amorphous In-Zn oxide (In:Zn = 1:5), Zn atom (neighbours O at 1.91, 1.94, 1.99 and 2.00 Å; nearest metal Zn at 2.88 Å; 5.05 Å from the defect) at an O vacancy (charge +1; the missing O was bonded to 4 Zn; nearest metals Zn at 1.9 Å, Zn at 1.9 Å, Zn at 2.0 Å, Zn at 2.1 Å and Zn at 3.5 Å) / LAK on r2SCAN geometries (remark: a learned potential made the glass; it may ionize in a larger cell; this form is never the stable one in HSE06) / s-projected atomic spin population (PAW sphere) 0.004 electrons / atomic p spin population (PAW sphere) 0.005 electrons / l = 2 spin population in the atom's PAW augmentation sphere 0.003 electrons